Computed values

The reaction Zr-O-H* + InMe3 → Zr-O-InMe2* + CH4 (next cycle's ligand exchange; following O-H* + ZrCl4 → O-ZrCl3* + HCl and then O-ZrCl3* + H2O → O-ZrCl2(OH)* + HCl and then O-ZrCl2(OH)* + H2O → O-ZrCl(OH)2* + HCl and then O-ZrCl(OH)2* + H2O → O-Zr(OH)3* + HCl; the grafted Zr is bonded to one O and one OH of the surface) on hydroxylated α-cristobalite SiO2(101) (single silanols, 4.9 OH/nm²) (1.63 nm² surface cell) was studied in HSE06-D3(BJ)//r2SCAN+rVV10 (remark: not checked against measurements), where its adsorption energy prior to reaction (negative values indicate binding) equals -0.92 eV. The reaction PCl3(g) → PCl2* + Cl* (dissociative adsorption) at the two atoms of one dimer (bare Si and bare Si) on otherwise H-terminated Si(001)-(2×1) (2.36 nm² surface cell) was studied in rev-vdW-DF2//r2SCAN+rVV10 (remark: not checked against measurements), where its adsorption energy prior to reaction (negative values indicate binding) equals -0.90 eV and its product energy relative to the isolated reactants equals -2.97 eV. Within RPBE//r2SCAN+rVV10, the ligand transfer F* + NbCl5 → Cl* + NbFCl4, which hands Cl to a top Al atom (originally bonded to 5 F) on α-AlF3(01-12), 5c site (surface unit cell of 1.92 nm²) (remark: not checked against measurements) is found to have a pre-reaction adsorption energy, negative for a bound state of -0.23 eV. The etch step HCl(g) → Cl (held as an anion, near the surface but with no covalent bond to it) + H (on 1 O) (HCl splitting its H-Cl bond, starting over Ta and O) on OH-functionalized amorphous Ta2O5 at 4.7 OH/nm² (1.27 nm² supercell) was studied in RPBE//r2SCAN+rVV10 (remark: not checked against measurements; one patch of a glass that a learned potential made; the surface is metastable, as it has a lower form), where its pre-reaction adsorption energy (negative = favorable) equals -0.18 eV, its ΔE (separated reactants → product) equals -0.23 eV and its energy change for the same dissociation from isolated reactants to the lowest-energy product found, in any bonding arrangement equals -0.54 eV. Within r2SCAN+rVV10, the ligand transfer F* + CCl4 → Cl* + CFCl3, which hands Cl to a top Hf atom (originally bonded to 5 F and 3 O) on fluorinated monoclinic HfO2(-111), with 18.3 F per nm² (1.31 nm² cell) (remark: not checked against measurements; the starting site has a lower form; the surface is metastable, as it has a lower form) is found to have a pre-reaction adsorption energy, negative for a bound state of -0.47 eV, a reaction energy before product desorption, relative to the separated reactants of 0.41 eV and a reaction energy from the separated reactants to the separated products, in the surface's lowest form found of 0.16 eV. Within HSE06-D3(BJ)//r2SCAN+rVV10, the etch step NF3(g) → F (on 2 Zr) + NF2 (near the surface, with no covalent bond to it) (NF3 breaking its N-F bond) on clean monoclinic ZrO2(001) surface (surface unit cell of 1.07 nm²) (remark: not checked against measurements; the surface is metastable, as it has a lower form) is found to have a pre-reaction adsorption energy, negative for a bound state of -0.23 eV and a ΔE_rxn (separated reactants → product) of -1.01 eV. The reaction SiH4(g) → SiH3* + H* (dissociative adsorption; SiH3 goes to the Sb atom and H to the In atom) at two bonded surface atoms (bare In and bare Sb) on clean InSb(110) (1.80 nm² cell) was studied in r2SCAN+rVV10 (remark: not checked against measurements), where its adsorption energy prior to reaction, negative for binding equals -0.30 eV, its reaction energy ΔE, separated reactants → product equals 0.68 eV and its E(product, best site found) − E(separated reactants) equals -0.19 eV. The etch step (*N)2(*NH)SiF + Cl(g) → (*N)2SiClF + *NH• (Cl• breaking the Si-N back bond (to *NH), from the Si side) on β-Si3N4(0001) with 6.0 F and 6.0 NH per nm² (1.50 nm² cell) was studied in RPBE//r2SCAN+rVV10 (remark: not checked against measurements; the gas has taken charge in one state, which semilocal DFT tends to put too low; without the halogen atom's spin-orbit coupling), where its pre-reaction adsorption energy, negative for a bound state equals -0.16 eV. The reaction O-H* + AlMe3 → O-AlMe2* + CH4 (first ligand exchange) on Si0.5Ge0.5(100), with OH on each dimer's Si and H on its Ge, on alternate sides of the row (surface cell area 1.22 nm²) was studied in rev-vdW-DF2//r2SCAN+rVV10 (remark: not checked against measurements; one random arrangement of the alloy), where its adsorption energy prior to reaction, negative for binding equals -1.23 eV, its energy of the separated products relative to the separated reactants equals -2.07 eV, its reaction energy ΔE, separated reactants → adsorbed products (before desorption) equals -2.18 eV and its product desorption energy equals 0.11 eV. Within r2SCAN+rVV10, the reaction O-H* + AlH3(NMe3) → O-AlH2(NMe3)* + H2 (first ligand exchange) on (0001) surface of α-Al2O3, hydroxylated with 15.3 bridging OH per nm² (1.37 nm² surface cell) (remark: not checked against measurements) is found to have an adsorption energy prior to reaction (negative values indicate binding) of -1.17 eV, a reaction energy with reactants and products at infinite separation of -1.59 eV, a reaction energy from separated reactants to separated products at the most favorable site found of -1.87 eV, a ΔE (separated reactants → adsorbed products, before desorption) of -1.68 eV and a gaseous product desorption energy of 0.09 eV. Within rev-vdW-DF2//r2SCAN+rVV10, the etch step (*Ge)(*GeH)2GeH + NH3(g) → (*GeH)2GeH(NH2) + *GeH (NH3 breaking the Ge-Ge back bond) on Ge(110), with one H on each top Ge atom (1.36 nm² cell) (remark: not checked against measurements) is found to have a pre-reaction adsorption energy (negative = favorable) of -0.16 eV, a ΔE (separated reactants → product) of 0.81 eV and an E(product) − E(separated reactants) at the best site found of 0.74 eV. The reaction NH2* + N2H4 → NHNH2* + NH3 (surface group's replacement) on GaN(10-10), with one NH2 on each top Ga and one H on each top N (0.99 nm² cell) was studied in rev-vdW-DF2//r2SCAN+rVV10 (remark: not checked against measurements), where its adsorption energy prior to reaction, negative for binding equals -0.53 eV, its energy of the separated products relative to the separated reactants equals -0.01 eV, its reaction energy at the most stable site found, from separated reactants to separated products equals -0.22 eV, its reaction energy ΔE, separated reactants → adsorbed products (before desorption) equals -0.37 eV and its product desorption energy equals 0.35 eV. The reaction Zn(CH3)2(g) → ZnCH3* + CH3* (dissociative adsorption; ZnCH3 goes to the As atom and CH3 to the In atom) at a threefold atom at the trench's edge and the dimer atom that it bears (bare In and bare As) on clean InAs(001)-β2(2×4) (2.96 nm² cell) was studied in RPBE//r2SCAN+rVV10 (remark: not checked against measurements), where its adsorption energy prior to reaction, negative for binding equals 0.34 eV and its reaction energy ΔE, separated reactants → product equals -0.34 eV. Within rev-vdW-DF2//r2SCAN+rVV10, the reaction H2O → OH* + H* (dissociative adsorption) on bare wurtzite ZnO(10-10) (1.34 nm² surface cell) (remark: not checked against measurements) is found to have an adsorption energy prior to reaction (negative values indicate binding) of -1.15 eV and a product energy relative to the isolated reactants of -1.15 eV. The etch step (*C)2(*CH)CH + CH3(g) → (*C)2(*CH)C• + CH4(g) (CH3• taking H) on mono-H-terminated diamond(100)-(2×1) with one H per dimer atom (1.01 nm² supercell) was studied in HSE06-D3(BJ)//r2SCAN+rVV10 (remark: not checked against measurements), where its pre-reaction adsorption energy (negative = favorable) equals -0.13 eV, its ΔE_rxn with reactants and products at infinite separation equals -0.10 eV, its energy of the adsorbed products relative to the separated reactants equals -0.26 eV and its desorption energy of the gas-phase product equals 0.15 eV. Within RPBE//r2SCAN+rVV10, the reaction SiH2Cl2 → SiH2Cl* + Cl* (dissociative adsorption) on clean anatase TiO2 (101) surface (1.16 nm² surface cell) (remark: not checked against measurements) is found to have an adsorption energy prior to reaction (negative values indicate binding) of 0.29 eV and a ΔE_r (separated reactants → product) at the best site found of -0.08 eV.